Calculated properties

crystal & symmetry & system & functional & remark & electron affinity [eV] & experiment \\
\hline
corundum-type indium(III) oxide(0001) surface & - & 9.7 Å thick layer & HSE06 & - & 4.2 & In2O3 (Ia-3): electron affinity = 4.5 eV \\
GaAlP2 & R-3m & (11-20) surface, 5.8 Å film & r²SCAN & - & 4.8 & - \\
AuCl6Cs2Cu(1 0 0) surface & I4/mmm, #139 & 14.2 Å thick layer & MS0 & - & 4.8 & - \\
PuOCl & P4/nmm & (100) surface, 3.9 Å film & HSE06 & doubtful & 2.6 & - \\
GeMg2O8Si2(0 0 1) surface & C2/m, #12 & 22.9 Å thick layer & MS1 & - & 3.6 & - \\
ordered Ga0.5Al1.5NP(11-20) surface & P3m1, #156 & 5.2 Å thick layer & HSE06 & - & 3.7 & - \\
IrNaS2(10-10) surface & P-3m1, #164 & 6.3 Å thick layer & SCAN & - & 4.6 & - \\
MoO2Rb2S2(0 0 1) surface & C2/c, #15 & 12.7 Å thick layer & PBEsol & - & 3.4 & - \\
CdS3Zn2(11-20) surface & R3m, #160 & 3.9 Å thick layer & HISS & - & 3.0 & - \\
PdSeO3 & C2/m & sheet, 1 layer & HSE06 & - & 4.1 & - \\
H4N2Sr(0 0 1) surface & I4_1/amd, #141 & 5.5 Å thick layer & PBEsol+D3(BJ) & - & 1.6 & - \\
Ir2BiO6 & P-31m & (11-20) surface, 10.6 Å film & HISS & not the ground state; doubtful & 5.6 & - \\
Ga5InSe5Te & - & neutral In-on-Ga antisite defect (In_Ga) (site 1 of 5) in a sheet, calculated in a cell of 36 atoms & SOGGA & doubtful & 4.0 & - \\
Al2Ga3N2Sb3(0 1 0) surface & Cm, #8 & 7.7 Å thick layer & r²SCAN & - & 3.7 & - \\
Ga3SeS2 & - & sheet & HSE12s & doubtful & 3.3 & - \\
NpO5Se & - & O-site N (N_O) (site 3 of 3) in a sheet, x_N = 5% & HSEsol & doubtful & 5.4 & - \\
PbTiO3 (PTO) & C2/m, #12 & (0 1 0) surface plane, 5.7 Å thick layer & LDA & - & 3.2 & - \\
CsPdTe(0 1 0) surface & C2/m, #12 & 9.1 Å thick layer & vdW-DF3-opt1 & - & 4.2 & - \\
AlN7Sc6(0 0 1) surface & C2/m, #12 & 13.8 Å thick layer & r2SCAN+D3(BJ) & - & 2.9 & - \\
BaMgAsF & P4/nmm & (100) surface, 10.9 Å film & N12-SX & - & 2.0 & - \\
ordered Hf0.75Ti0.25S1.5Se0.5 & Cm, #8 & 2D sheet, layer number N = 1 & LDA & - & 5.7 & - \\
CuAsSe2 & Pna21 & (100) surface, 3.8 Å film & HSE06 & - & 4.3 & - \\
Br4FeTl(0 0 1) surface & Pnna, #52 & 10.1 Å thick layer & r²SCAN & not the ground state & 5.5 & - \\
As4Ba3Mg2(0 1 0) surface & C2/m, #12 & 4.5 Å thick layer & PBEsol & - & 2.2 & - \\